Al_Hf–V_O pair at the 180° domain wall lying in the (010) plane of the polar o-phase (Pca2₁) of HfO2, DW with no tetragonal-mode reversal or polar-layer shift, charge state +1, complex at (0, 0, 0) and (-0.25, -0.25, -0.25) of the nonpolar parent, 3-coordinate O site, 53 Å² of DW per complex / r2SCAN on r2SCAN+rVV10 geometries (remark: not checked against measurements; the defect partly reverses its neighbours; uncorrected for its images' field, which can attract the wall) / absolute value of the defect energy difference between the two domains 0.649 eV